Computed values

With HSE06//r2SCAN+rVV10, we obtain for the removal of one surface atom as H2O(g) on rearranged form of α-cristobalite SiO2(101) with NH2, after adsorbing 3.7 HF per nm² (1.63 nm² cell) (remark: not checked against measurements; an upper bound; the surface is metastable, as it has a lower form) a removal energy at the easiest site found, with any ligands taken from the surface of 1.48 eV.
With DFT (PBEsol), we obtain for Pt at the Σ3 (111)[1$\bar{1}$0] symmetric tilt grain boundary of bcc Mo (one solute per 0.69 nm² of boundary area) (remark: the same calculation in r2SCAN missed its lab check) a segregation energy at the most stable site, relative to a substitutional site in bulk Mo (negative = favorable segregation) of -1.34 eV.
With r2SCAN on r2SCAN+rVV10 geometries, we obtain for a C atom (bonded to 3 H and N; one of 2 alike) of intact adsorbed HNMe2 on hydroxylated (001) surface of monoclinic HfO$_2$ with 7.6 bridging OH groups per nm² (surface coverage 0.95 nm⁻²) a Bader charge on C in the ground state of 0.23 e, a q$_{Bader}$(C) with the core hole (hole charge included) of -0.82 e, an extra electrons in the adsorbate's Bader volumes with the core hole relative to the ground state (overestimate of charge transfer) of 0.13 and a difference between the highest and lowest initial-state C 1s shifts of like atoms of 0.32 eV.
Calculations on a C atom (bonded to 3 H and B, and to Ti of the surface; one of 2 alike) of intact adsorbed BMe3 on bare C54-TiSi2(001) (coverage 0.64 per nm²) with r2SCAN ΔSCF on r2SCAN+rVV10 geometries (remark: not checked against measurements; the thin slab distorts; the surface is metastable, as it has a lower form; a bond of the surface opens) yield a core-level C 1s binding-energy shift (relative to C bonded to 3 H and B in gaseous BMe3, after adding the adsorbate-free surface's work function) of -1.79 eV, an initial-state part of the C 1s shift (relative to C bonded to 3 H and B in gaseous BMe3, after adding the adsorbate-free surface's work function) of 0.93 eV and a final-state (screening) part of the C 1s shift (relative to C bonded to 3 H and B in gaseous BMe3, after adding the adsorbate-free surface's work function) of -2.72 eV.
With DD-PBE0 on HSE06 geometries, we obtain for a defect pair of a carbon antisite on the silicon site and oxygen on the carbon site in 4H-CSi (4H polytype, charge +1, spin 1/2, on the hexagonal site of C and the quasi-cubic site of Si, about Cs symmetry, nucleus: C with 4 Si at 1.88 to 1.90 Å, 4.42 Å from the atom with the most spin) an A$_{iso}$(¹³C) of 17.9 MHz, a ¹³C anisotropic hyperfine parameter b (A∥ = a + 2b) of 1.75 MHz and a net unpaired spin inside the atomic Voronoi polyhedron of 0.018 electrons.
Calculations on a defect pair of silicon on the aluminum site and tellurium on the arsenic site in AlAs (charge 0, C3v symmetry, local vibrational mode: the highest of 3, 2-fold degenerate, in a phonon gap) with RPBE at r2SCAN's lattice (remark: its lab check passed, but had no case like this) yield a harmonic vibrational frequency (64-site supercell, single k-point) of 325 cm^-1.
With HSE06 hybrid DFT, we obtain for copper on the zinc site in TeZn (most favourable atomic arrangement for each defect charge) (remark: not checked against measurements) a principal value of the isotropic elastic dipole tensor, P, for q = -1 and E$_F$ = E$_{VBM}$ (positive = expansive) of -2.4 eV.
With r2SCAN meta-GGA, we obtain for an O atom (bonded to 2 In and 2 Zn at 1.98 to 2.35 Å) in a-In-Zn-O (cation ratio In:Zn = 1:2) (no defects, quench #3) (remark: such values missed their lab check; a learned potential made the glass) an electric quadrupole coupling constant C_Q of the O-17 nucleus of 2.47 MHz and an electric-field-gradient (EFG) asymmetry η of 0.85.